## HfZr2NbO8 [I-4], uniaxial strain ε = -1% along [001]
DFT-PBE results
a: 5.107 angstrom
lattice parameter c: 10.38 angstrom
ρ_calc: 7.136 g/cm^3
average distance from each atom to its closest neighbor: 2.036 angstrom
minimum first-shell distance around Nb: 1.979 angstrom
distance from Nb to its farthest first-shell neighbor: 1.979 angstrom

## lithium hafnate [C2/m]
DFT (LDA) results
a: 9.341 angstrom
cell length b: 4.123 angstrom
lattice parameter c: 3.150 angstrom
ρ_calc: 6.580 g/cm^3
average distance from each atom to its closest neighbor: 1.944 angstrom
β (conventional cell): 90.39 deg
measured: Li2HfO3 (Cc): density 6.54 g/cm³ (directly measured, not X-ray density)

## CoFePt2Ni4 [Pmmm]
DFT (LDA) results
a: 3.580 angstrom
cell length b: 3.587 angstrom
lattice parameter c: 7.151 angstrom
ρ_calc: 13.38 g/cm^3
average distance from each atom to its closest neighbor: 2.528 angstrom
minimum first-shell distance around Co: 2.525 angstrom

## In2AlP2As [P3m1]
DFT-PBEsol results
a: 4.105 angstrom
lattice parameter c: 10.08 angstrom
ρ_calc: 4.442 g/cm^3
average distance from each atom to its closest neighbor: 2.473 angstrom

## GaAl2N3 [P3m1], +1% biaxial strain parallel to (0001)
DFT-PBE results
a: 3.189 angstrom
lattice parameter c: 15.22 angstrom
ρ_calc: 4.106 g/cm^3
average distance from each atom to its closest neighbor: 1.923 angstrom
minimum first-shell distance around N: 1.911 angstrom
distance from N to its farthest first-shell neighbor: 1.993 angstrom

## CoNi2Cu [Cmmm]
DFT-PBE results
a: 5.050 angstrom
cell length b: 7.066 angstrom
lattice parameter c: 2.498 angstrom
ρ_calc: 8.935 g/cm^3
average distance from each atom to its closest neighbor: 2.498 angstrom

## HfTaTiVSi8 [Cm], uniaxial strain ε = +2% along [010]
DFT-PBEsol results
a: 15.24 angstrom
cell length b: 3.617 angstrom
lattice parameter c: 7.105 angstrom
ρ_calc: 6.544 g/cm^3
average distance from each atom to its closest neighbor: 2.499 angstrom
minimum first-shell distance around Si: 2.351 angstrom

## hafnium titanate [P2_1], uniaxial strain ε = -0.5% along [100]
DFT-PBE results
a: 4.981 angstrom
cell length b: 5.069 angstrom
lattice parameter c: 5.191 angstrom
ρ_calc: 7.458 g/cm^3
average distance from each atom to its closest neighbor: 1.993 angstrom
minimum first-shell distance around Ti: 1.873 angstrom
measured: unstrained HfTiO4 (Pbcn): density 7.21 g/cm³

## NaAgH2O2 [Pma2], -1.2% biaxial strain parallel to (010)
DFT-PBEsol results
a: 6.163 angstrom
cell length b: 6.734 angstrom
lattice parameter c: 2.902 angstrom
ρ_calc: 4.547 g/cm^3
average distance from each atom to its closest neighbor: 1.404 angstrom
minimum first-shell distance around O: 0.985 angstrom

## AgSb2Au [Cmmm], under 1.5 GPa pressure
DFT (LDA) results
a: 3.063 angstrom
cell length b: 5.590 angstrom
lattice parameter c: 9.885 angstrom
ρ_calc: 10.76 g/cm^3
average distance from each atom to its closest neighbor: 2.900 angstrom
minimum first-shell distance around Au: 2.893 angstrom

## HfSn2S6 [C2/m], under 6 GPa pressure
PBE+D3(BJ) results
a: 12.33 angstrom
cell length b: 3.567 angstrom
lattice parameter c: 8.277 angstrom
ρ_calc: 5.658 g/cm^3
average distance from each atom to its closest neighbor: 2.527 angstrom
minimum first-shell distance around S: 2.512 angstrom

## Mg2SSe [P-4m2], -1% biaxial strain parallel to (001)
DFT-PBEsol results
a: 4.058 angstrom
lattice parameter c: 5.867 angstrom
ρ_calc: 2.744 g/cm^3
average distance from each atom to its closest neighbor: 2.482 angstrom
minimum first-shell distance around Se: 2.548 angstrom
distance from Se to its farthest first-shell neighbor: 2.548 angstrom

## cubic LaAlO3 [Pm-3m]
DFT-r2SCAN results
a: 3.784 angstrom
ρ_calc: 6.556 g/cm^3
average distance from each atom to its closest neighbor: 2.049 angstrom
min. NN distance for Al: 1.892 angstrom
measured: a = 3.791 Å (cubic perovskite); LaAlO3 (pseudocubic perovskite, R-3c): density 6.51 g/cm³ (single crystal, 298 K)

## HgNi2P2O8 [Fddd]
PBE+U results
a: 6.849 angstrom
cell length b: 12.01 angstrom
lattice parameter c: 15.63 angstrom

## AgVTiO4 [Cmcm]
PBE+U results
a: 5.684 angstrom
cell length b: 9.544 angstrom
lattice parameter c: 6.315 angstrom

## Ir2AgCuAl12 [P3m1]
DFT-r2SCAN results
a: 4.258 angstrom
lattice parameter c: 16.32 angstrom
ρ_calc: 5.699 g/cm^3
average distance from each atom to its closest neighbor: 2.532 angstrom
minimum first-shell distance around Ir: 2.459 angstrom
distance from Ir to its farthest first-shell neighbor: 2.791 angstrom

## V3MoO6 [R3], +2.4% biaxial strain parallel to (0001)
DFT-r2SCAN results
a: 5.093 angstrom
lattice parameter c: 13.95 angstrom
ρ_calc: 5.480 g/cm^3
average distance from each atom to its closest neighbor: 2.008 angstrom
minimum first-shell distance around O: 1.977 angstrom
distance from O to its farthest first-shell neighbor: 2.103 angstrom

## rock-salt BaO [Fm-3m], at 1 GPa
DFT-r2SCAN results
a: 5.559 angstrom
ρ_calc: 5.927 g/cm^3
average distance from each atom to its closest neighbor: 2.780 angstrom
minimum first-shell distance around Ba: 2.780 angstrom
distance from Ba to its farthest first-shell neighbor: 2.780 angstrom
change in cell volume: -1.289 %
measured: BaO (face-centred cubic, Fm-3m) at ambient pressure: a = 5.523 Å; BaO (halite, Fm-3m) at ambient pressure: density 6.09 g/cm³ (calculated from molar volume)

## CoNi7SiGe7 [Cm], +1.5% biaxial strain in the (100) plane
DFT-PBEsol results
a: 10.42 angstrom
cell length b: 6.870 angstrom
lattice parameter c: 5.844 angstrom
ρ_calc: 7.992 g/cm^3
average distance from each atom to its closest neighbor: 2.318 angstrom
minimum first-shell distance around Ni: 2.264 angstrom

## Ti4C3N [Pm-3m]
DFT-PBEsol results
a: 4.269 angstrom
ρ_calc: 5.154 g/cm^3
average distance from each atom to its closest neighbor: 2.135 angstrom

## 1T-TiSe2 [P-3m1], +1% biaxial strain in the (0001) plane
r²SCAN+D3(BJ) results
a: 3.570 angstrom
lattice parameter c: 5.987 angstrom
ρ_calc: 5.171 g/cm^3
average distance from each atom to its closest neighbor: 2.554 angstrom
minimum first-shell distance around Ti: 2.554 angstrom
distance from Ti to its farthest first-shell neighbor: 2.554 angstrom
measured: unstrained TiSe2 (CdI2 type, P-3m1): a = 3.541, c = 5.986 Å; unstrained TiSe2 (hexagonal, P-3m1): density 5.26 g/cm³

## HfZrTi2O8 [Pm], uniaxial strain ε = +1% along [001]
DFT-PBE results
a: 6.196 angstrom
cell length b: 3.880 angstrom
lattice parameter c: 9.475 angstrom
ρ_calc: 3.599 g/cm^3
average distance from each atom to its closest neighbor: 1.898 angstrom
minimum first-shell distance around Hf: 1.930 angstrom

## Ni3Fe [C2/m], +0.5% biaxial strain parallel to (001)
DFT-PBE results
a: 8.343 angstrom
cell length b: 2.512 angstrom
lattice parameter c: 4.332 angstrom
ρ_calc: 8.623 g/cm^3
average distance from each atom to its closest neighbor: 2.498 angstrom
minimum first-shell distance around Fe: 2.504 angstrom

## Eu4PrB3O10 [Cm]
PBE+U results
a: 8.512 angstrom
cell length b: 16.79 angstrom
lattice parameter c: 3.822 angstrom
β (conventional cell): 101.9 deg